Computed values

dimerized Si(100) (2×1) with a monolayer of Cl, one on each dimer atom, C atom (in C7H6O; bonded to H and 2 C; one of 5 alike) of reacted benzaldehyde (inserted into a surface Si-Si bond), surface coverage 0.85 nm⁻² | r2SCAN ΔSCF on r2SCAN+rVV10 geometries (remark: not checked against measurements; other products may be lower) | core-level C 1s binding-energy shift (relative to C bonded to H and 2 C in gaseous benzaldehyde, 1.38 and 1.39 Å from its heavy neighbours): -1.32 eV | initial-state part of the C 1s shift (relative to C bonded to H and 2 C in gaseous benzaldehyde, 1.38 and 1.39 Å from its heavy neighbours): -0.03 eV | final-state (screening) part of the C 1s shift (relative to C bonded to H and 2 C in gaseous benzaldehyde, 1.38 and 1.39 Å from its heavy neighbours): -1.29 eV
a 4-atom Cu cluster on β-Si3N4(10-10) with 4.5 NH2 and 4.5 NH per nm², lowest form found, unreacted with the surface | rev-vdW-DF2 (remark: the same calculation in r2SCAN+rVV10 missed its lab check; may include a change of the surface itself) | binding energy per atom against isolated adatoms (positive if bound): 1.21 eV | energy to detach one atom as an isolated adatom: 1.81 eV | energy per atom relative to the bulk metal: 1.36 eV | binding energy per atom against free atoms (positive if bound): 2.23 eV | energy to split into adsorbed clusters of 2 and 2 atoms: 0.84 eV